DFT results

compound	symmetry	theory	permittivity at 633 nm (ε1)	permittivity at 633 nm (ε2)
Mg2Pt3Al9	Cmcm	DFT (r2SCAN)	3.9	32
AlNiTb	P-62m, No. 189	DFT (r2SCAN)	2.6	20
Co<sub>2</sub>TaMg	P4/mmm, No. 123	DFT (r2SCAN)	12	22
Sc3CuAl3Ge2	P-62m	DFT (r2SCAN)	2.3	26
Ru<sub>4</sub>LaB<sub>4</sub>	P4<sub>2</sub>/n, No. 86	DFT (r2SCAN)	12	24
CuY<sub>5</sub>Te<sub>4</sub>	I4/m, No. 87	r²SCAN+rVV10	2.2	7.5
La3Sc	I4/mmm	DFT (r2SCAN)	-16	23
Ni<sub>6</sub>Ca<sub>2</sub>P<sub>5</sub>	I4/mmm, No. 139	DFT (r2SCAN)	1.4	11
Pd<sub>4</sub>LaTe<sub>2</sub>	P4<sub>2</sub>/mnm, No. 136	DFT (r2SCAN)	1.8	17
Au<sub>5</sub>Pd<sub>3</sub>	Cmmm, No. 65	DFT (r2SCAN)	-6.2	16
Rh<sub>2</sub>YLa<sub>2</sub>	P4/mbm, No. 127	DFT (r2SCAN)	2.7	27
Zn<sub>2</sub>Mn	I4/mmm, No. 139	DFT (r2SCAN)	-7.8	18